Computed values

diffusion of Zn along the (10-13)[1-210] symmetric tilt GB in hcp Ru | r²SCAN (remark: this method missed its lab check) | Zn–V pair migration energy along [1-210] (Ru sites): 1.28 eV | Zn–V pair migration energy along [30-3-2] (Ru sites): 3.06 eV